Simulation summary

Calculations on TiRhNiCu (space group No. 47) with HSE06 hybrid DFT (remark: without LO-TO splitting) yield a highest optical phonon frequency at Γ of 265 1/cm.
With rev-vdW-DF2, we obtain for ordered SnS<sub>1.75</sub>Se<sub>0.25</sub> (space group No. 8) (remark: doubtful: it includes the strain energy of another functional's geometry) a ΔH<sub>f</sub> of -0.4 eV atom⁻¹.
With r2SCAN meta-GGA, we obtain for Cs4BeSb2 (space group R-3m) an effective mass of electrons of 0.33 mₑ.
With HSEsol+SOC, we obtain for CaIn4Bi2 (space group C2/m) an atomic volume of 27 Å³ per atom.
Calculations on rutile OsO<sub>2</sub> (+3.6% shear strain between [110] and [001]) with r²SCAN+SOC yield an electronic density of states near the Fermi level (within about 0.2 eV) of 0.393 states/eV per atom, a strain energy E<sub>s</sub> of 4.807 meV per atom and a σ<sub>shear</sub> of 4.004 GPa.
Calculations on Co3AlNi2 (space group P3m1) with PET-OMat-S (machine-learned potential) yield an atomic volume of 11 Å³ per atom.
With r2SCAN meta-GGA, we obtain for LiCo<sub>2</sub>P<sub>2</sub> (space group No. 139) (on the lattice of MgCo2P2) (remark: without LO-TO splitting) a highest optical phonon frequency at Γ of 491 1/cm.
With HSE06 hybrid DFT, we obtain for TiBC (space group P63/mmc) (on the lattice of ScBC) a calculated E<sub>gap</sub> of 0.0 eV.
Calculations on SnGe12Si3 (space group P3m1) with DFT-LDA yield a ΔH<sub>f</sub> of 0.0 eV atom⁻¹.
Calculations on NaBeSb (space group No. 187) with DFT (PBEsol) (remark: without LO-TO splitting) yield a highest optical phonon frequency at Γ of 539 1/cm.
Calculations on SrHfPt<sub>2</sub> (space group No. 65) with HSE06 hybrid DFT yield an electronic density of states near the Fermi level (within about 0.4 eV) of 0.450 states/eV per atom.
With DFT (PBEsol), we obtain for PtRhCu<sub>6</sub> (space group No. 123) an atomic volume of 12 Å³ per atom.